Calculated properties

When Mg4Mn5(AsO4)6 [Pc] (element: Mg) is calculated with r²SCAN+U, the mean binding energy of the Mg is 7.10 eV per atom, the mean voltage for removing all the Mg is 3.55 V, the swelling with the Mg, against the emptied crystal is 12.5 %, the energy above rivals with all the Mg removed is 125 meV per atom and the mean voltage of taking out all its Mg is 3.55 V.